First-principles data

compound & symmetry & case & experimental value & theory & remark & result \\
\hline
WReO6 & P4/mmm & at 3 GPa & - & vdW-DF-cx & - & D(E$_{F}$) 0.170 states/eV per atom \\
Au$_{4}$Cu$_{2}$Pd$_{3}$In$_{3}$ & #156 & - & - & MACE-MPA-0 (machine-learned potential) & - & formation energy per atom 0.01 eV/atom \\
AsSbSTe$_{2}$ & #160 & at 3 GPa & - & PBE+D3(BJ) & - & minimum optical phonon frequency ω$_{min}$ at the Γ point (imaginary modes negative) 55.65 1/cm \\
Ta$_{2}$VCN$_{2}$ & #156 & - & - & MS2 & doubtful: it includes the strain energy of another functional's geometry & formation energy per atom -0.85 eV/atom \\
Cs$_{2}$CoSe$_{2}$ & #72 & - & - & GGA-PBEsol & not the ground state & formation energy per atom -0.72 eV/atom \\
RuNbO$_{4}$ & #65 & at 15 GPa & - & PET-OMat-S (machine-learned potential) & - & mean atomic volume 10.9 Å^3/atom \\
ScInN2 & Pmn21 & +0.8% uniaxial strain along [001] & - & r²SCAN & - & theoretical bandgap energy 1.84 eV \\
NaLaPb2O6 & P4/mmm & - & - & MACE-MPA-0 (machine-learned potential) & - & mean atomic volume 15.3 Å^3/atom \\
Ga$_{3}$AlP$_{3}$As & #8 & biaxially strained by +3% in the (010) plane, cell otherwise fixed & - & GLLB-SC & doubtful & average electron effective mass 0.11 m₀ \\
Pt$_{7}$NiGe$_{4}$Si$_{4}$ & #6 & - & - & SevenNet-l3i5 (machine-learned potential) & without LO-TO splitting & highest optical phonon frequency at Γ 388 1/cm \\
NaLi5P2 & P3m1 & -2% biaxial strain in the (0001) plane & - & PET-OMAD-S (machine-learned potential) & - & mean atomic volume 15.4 Å^3/atom \\
CaPb$_{2}$ & #194 & using the CaIn$_{2}$ cell parameters & - & optB88-vdW & - & electronic DOS in a window of about ±0.4 eV centered on the Fermi energy 0.460 states/eV per atom; Γ-point frequency of the computational cell's topmost phonon branch 171.5 1/cm \\
tantalum diarsenide (TaAs$_{2}$) & #139 & using the WAs$_{2}$ cell parameters & - & DFT-LDA & - & electronic DOS in a window of about ±0.2 eV centered on the Fermi energy 0.700 states/eV per atom \\
BaFCl & #129 & (001) in-plane biaxial strain of +2.25% & - & GGA-PBEsol & - & relative change in the (001) interplanar spacing -2.532 % \\
Ba$_{2}$RuNbO$_{6}$ & #123 & +3% [110] uniaxial strain & - & CHGNet 0.3.0 (machine-learned potential) & - & mean atomic volume 14.1 Å^3/atom \\
Sr$_{2}$PbZrO$_{6}$ & #225 & - & - & GGA-PBEsol & doubtful & m$_{h}$* (harmonic average over directions) 1.247 m₀ \\
TiBi$_{2}$FeO$_{6}$ & #12 & - & - & PET-OMat-S (machine-learned potential) & - & K$_{0}$ 34 GPa \\
Cd$_{4}$Hg$_{2}$SeS$_{5}$ & #156 & (11$\bar{2}$0) in-plane biaxial strain of +4.5% & - & Stillinger-Weber (force field) & - & energy difference ΔE with respect to the unstrained lattice 37.22 meV per atom; half-trace of the in-plane stress tensor (compression negative) 5.001 GPa \\
Hf$_{3}$ZrO$_{8}$ & #111 & (001) in-plane biaxial strain of -1.2% & - & PET-MAD-S 1.6+D3(BJ) (machine-learned potential) & without LO-TO splitting & highest optical phonon frequency at Γ 752 1/cm \\
SrMgTi$_{2}$O$_{6}$ & #225 & - & - & GGA-PBEsol & - & K$_{0}$ 190 GPa \\
15R-zinc(II) sulfide & - & at 9 GPa & ZnS (sphalerite, F-43m) at ambient pressure: band gap 3.6 eV (at Γ) & HSE & - & theoretical min. direct gap 3.949 eV \\
CoAgAl$_{2}$ & #123 & +1% [001] uniaxial strain & - & GGA-PBEsol & - & electronic DOS in a window of about ±0.2 eV centered on the Fermi energy 0.354 states/eV per atom; avg. Fermi velocity v$_{F}$ 5.798 10⁵ m/s; spin polarisation near the Fermi level 4.26 %; maximum local spin moment 0.485 μ_B \\
InGaS$_{2}$ & #187 & at 2 GPa & - & r2SCAN+D3(BJ)-ATM & - & mean atomic volume 22.8 Å^3/atom \\
Li$_{8}$WO$_{6}$ & #148 & - & - & GGA-PBEsol & doubtful & electronic DOS in a window of about ±0.4 eV centered on the Fermi energy 0.446 states/eV per atom \\
SrCuHfO$_{4}$ & #107 & at 5 GPa & - & PET-OMat-S (machine-learned potential) & - & mean atomic volume 12.2 Å^3/atom \\
YScAl$_{4}$N$_{6}$ & #8 & (001) in-plane biaxial strain of +1.5% & - & GGA-PBE & - & theoretical bandgap energy 1.37 eV \\
R-Nb2O5 & C2/m & - & Nb2O5 (orthorhombic, Pbam): band gap 3.5 eV & GGA-PBE & - & theoretical bandgap energy 2.16 eV \\
BaAl$_{2}$ZrO$_{6}$ & #155 & - & - & RPBE & - & theoretical bandgap energy 3.10 eV \\
Sc$_{2}$AlInN$_{4}$ & #74 & at 3 GPa & - & GGA-PBE & - & mean atomic volume 11.2 Å^3/atom \\
SrYMg$_{4}$ & #186 & - & - & PET-OMat-S (machine-learned potential) & - & formation energy per atom -0.06 eV/atom \\
Y$_{2}$ScAlO$_{6}$ & #148 & - & - & MACE-MPA-0 (machine-learned potential) & without LO-TO splitting & highest optical phonon frequency at Γ 679 1/cm \\
In$_{3}$Al$_{5}$Sb$_{8}$ & #156 & - & - & DFT-LDA & doubtful: it includes the strain energy of another functional's geometry & formation energy per atom -0.11 eV/atom \\